Calculations on an isolated V solute atom in CNTi₂ (No. 123) with r2SCAN yield a solution energy of V on the Ti site of -0.85 eV, a ΔH_sol(V on Ti site) at saturation of 0.36 eV and a ΔV per V-for-Ti substitution of -2.1 Å³.
With PBEsol, we obtain for a dilute V solute in C49 TiSi2 (Cmcm) a solution energy of V on the Ti site of -1.10 eV, a ΔH_sol(V on Ti site) at saturation of 0.68 eV and a ΔV per V-for-Ti substitution of -3.3 Å³.